crystal  symmetry  method  result
Au2GaSn2  Cmc21  PBEsol  unit cell dimension a 4.270 Å; unit-cell edge length b 12.94 Å; cell length c 8.570 Å; ρ_calc 9.836 g/cm^3; mean nearest-neighbour (NN) spacing 2.666 Å
Ni3Si4  C2/m  RPA@r2SCAN  enthalpy of formation -0.28 eV/atom